Simulation summary

compound & system & method & remark & net growth per cycle of iridium at a deposition temperature of 100 °C [atoms/nm²] \\
\hline
thermal atomic layer deposition of Ir on Ir(111) using Ir(CH2CHCH2)3, O2 and H2, pulsed in that order & doses: 10 Pa for 2 s then 100 Pa for 10 s then 100 Pa for 10 s, with 5 s purges & a mean-field microkinetic model on r²SCAN+rVV10//rev-vdW-DF2 (worse than guessing on published processes) & this model missed its lab check; the precursor already loosens a ligand as it lands; the model has no sink for the precursor's carbon, so any that stays limits growth; self-limited growth; not yet steady & 0.93 \\